First-principles data

zircon-type HfSiO₄, boron at the silicon position neighboring nitrogen at the oxygen position, charge -1, spin 1/2, about Cs symmetry, nucleus: Si with 4 O at 1.62 to 1.63 Å, 4.12 Å from the atom with the most spin by PBEsol on HSE06 geometries (remark: the isotropic part lacks core polarization) => isotropic part of the ²⁹Si hyperfine tensor 1.09 MHz, anisotropic HF interaction constant b for ²⁹Si (defined by A∥ = a + 2b) -0.19 MHz
β-Si₃N₄, carbon at the silicon position neighboring hafnium at the silicon position, charge -1, spin 1/2, about Cs symmetry, nucleus: Si with 4 N at 1.69 to 1.73 Å, 2.68 Å from the atom with the most spin by DD-PBE0 on HSE06 geometries (remark: the isotropic part lacks core polarization) => isotropic part of the ²⁹Si hyperfine tensor -95.0 MHz, anisotropic HF interaction constant b for ²⁹Si (defined by A∥ = a + 2b) -5.76 MHz
4H-SiC, carbon on the silicon site neighboring gallium at the silicon position, 4H polytype, charge 0, spin 1/2, on the hexagonal site of Si and the quasi-cubic site of Si, about Cs symmetry, nucleus: Si with 4 C at 1.87 to 1.93 Å, 1.93 Å from the atom with the most spin, mean of 2 alike by DD-PBE0 on HSE06 geometries (remark: the isotropic part lacks core polarization) => isotropic part of the ²⁹Si hyperfine tensor 22.4 MHz, anisotropic HF interaction constant b for ²⁹Si (defined by A∥ = a + 2b) -1.16 MHz
Si, substitutional zinc dopant neighboring a cobalt interstitial defect, charge -1, spin 1, about C3v symmetry, nucleus: Si with 4 Si at 2.34 to 2.37 Å, 4.44 Å from the atom with the most spin, mean of 6 alike by HSE06 (remark: the isotropic part lacks core polarization) => isotropic part of the ²⁹Si hyperfine tensor -5.20 MHz, anisotropic HF interaction constant b for ²⁹Si (defined by A∥ = a + 2b) -0.41 MHz
low quartz (SiO₂), iridium at the silicon position, charge -2, spin 1/2, about C1 symmetry, nucleus: Si with 4 O at 1.58 to 1.65 Å, 2.96 Å from the atom with the most spin by DD-PBE0 on HSE06 geometries (remark: the isotropic part lacks core polarization) => isotropic part of the ²⁹Si hyperfine tensor -9.13 MHz, anisotropic HF interaction constant b for ²⁹Si (defined by A∥ = a + 2b) -1.40 MHz
zinc-blende SiGe, phosphorus at the germanium position neighboring phosphorus at the silicon position, an ordered alloy, charge +1, spin 1/2, about C3v symmetry, nucleus: Si with 4 Ge at 2.39 to 2.40 Å, 3.87 Å from the atom with the most spin, mean of 3 alike by r2SCAN on HSE06 geometries (remark: rough, as it's sensitive to the k-mesh; the isotropic part lacks core polarization) => isotropic part of the ²⁹Si hyperfine tensor -22.5 MHz, anisotropic HF interaction constant b for ²⁹Si (defined by A∥ = a + 2b) -1.70 MHz
zircon (ZrSiO₄), oxygen-site vacancy neighboring a hydrogen interstitial defect, charge 0, spin 1/2, about Cs symmetry, nucleus: Si with 4 O at 1.63 Å, 3.62 Å from the atom with the most spin by HSE06 (remark: this charge is never the stable one; the isotropic part lacks core polarization) => isotropic part of the ²⁹Si hyperfine tensor -33.6 MHz, anisotropic HF interaction constant b for ²⁹Si (defined by A∥ = a + 2b) -0.81 MHz
Si₂N₂O (Cmc2₁, orthorhombic), fluorine at the oxygen position neighboring phosphorus at the silicon position, charge -1, spin 1/2, about C1 symmetry, nucleus: Si with 1 O at 1.63 Å and 3 N at 1.70 to 1.73 Å, 4.7 Å from the atom with the most spin by PBEsol on HSE06 geometries (remark: this charge is never the stable one; the isotropic part lacks core polarization) => isotropic part of the ²⁹Si hyperfine tensor -53.6 MHz, anisotropic HF interaction constant b for ²⁹Si (defined by A∥ = a + 2b) -2.38 MHz
hexagonal La₂O₃, silicon at the lanthanum position neighboring an oxygen-site vacancy, charge 0, spin 1/2, on the O site with 4 La at a mean 2.39 Å, about Cs symmetry, nucleus: Si with 3 O at 1.71 to 1.74 Å, part of the defect, 3.96 Å from the atom with the most spin by PBEsol on HSE06 geometries (remark: this charge is never the stable one; the isotropic part lacks core polarization) => isotropic part of the ²⁹Si hyperfine tensor -13.7 MHz, anisotropic HF interaction constant b for ²⁹Si (defined by A∥ = a + 2b) -1.07 MHz
HfZrO₄ (Pc, monoclinic), nitrogen at the oxygen position neighboring silicon at the hafnium position, polar orthorhombic phase, Hf and Zr in alternate (001) planes, charge 0, spin 1/2, on the O site with 2 Hf and 1 Zr at a mean 2.11 Å, about C1 symmetry, nucleus: Si with 4 O at 1.68 to 1.98 Å and 1 N at 1.83 Å, part of the defect, 1.83 Å from the atom with the most spin by DD-PBE0 on HSE06 geometries (remark: this charge is never the stable one; the isotropic part lacks core polarization) => isotropic part of the ²⁹Si hyperfine tensor 39.9 MHz, anisotropic HF interaction constant b for ²⁹Si (defined by A∥ = a + 2b) 0.83 MHz